Simulation summary

## clean (111)-oriented copper surface, one impact of a neutral 50 eV Ar atom, incidence angle 55° from the surface normal, impact parameters 1.26 and 0.38 Å to two top-layer Cu atoms, slab at 0 K
r2SCAN molecular dynamics results
remark: not checked against measurements; one trajectory, not a mean
number of the slab's bonds left broken: 0.00

## amorphous In-Ga-Zn oxide (In:Ga:Zn = 2:1:3), O atom (bonded to 1 In and 3 Zn; 3.21 Å from the defect) at an O vacancy holding one H (charge +1; as H on metal; the missing O was bonded to 2 In and 2 Zn; nearest metals Zn at 2.0 Å, In at 2.1 Å, In at 2.4 Å, Zn at 2.5 Å and Zn at 3.5 Å)
HSE06 on r2SCAN geometries results
remark: such values missed their lab check; a learned potential made the glass
quadrupole coupling C_Q of ¹⁷O: 1.98 MHz

## Mo(110)–monoclinic HfO2(010)–Mo(110) junction with O added at an areal density of 5.6 nm⁻², added N atom (bonded to 3 Hf at 2.03 to 2.09 Å; 4.5 Å into the monoclinic HfO2(010) from the electrode's outer plane) at N on O's site (4.5 Å into the monoclinic HfO2(010) from the electrode's outer plane) in a stack
PBEsol ΔSCF on r2SCAN geometries results
remark: atoms' shifts narrowly missed their lab check; one small model of the interface; the oxide's binding energies are probably too high
core-level N 1s binding energy (from the Fermi level, calibrated to one measured line): 395.94 eV

## the aqueous cleavage of the Si-N bond of Si(NH2)2(OH)-NHSiH3 (a cluster model of silicon nitride) by HF2⁻, 6 further explicit waters, etchant at 1 mol/L, associative path
r2SCAN-D4/SMD//B3LYP-D4 results
remark: this method missed its lab check
Gibbs energy of the reactant complex relative to the separated reactants (25 °C): -0.2 kJ/mol
Gibbs energy of the first transition state relative to the separated reactants (Si-F forms, 25 °C): 16.4 kJ/mol
Gibbs energy of the first intermediate relative to the separated reactants (adduct, 25 °C): -37.6 kJ/mol
Gibbs energy of the second transition state relative to the separated reactants (3 H transfers, 25 °C): 13.9 kJ/mol
Gibbs energy of the second intermediate relative to the separated reactants (adduct, 25 °C): 7.1 kJ/mol
Gibbs energy of the third transition state relative to the separated reactants (Si-N breaks, 25 °C): 12.5 kJ/mol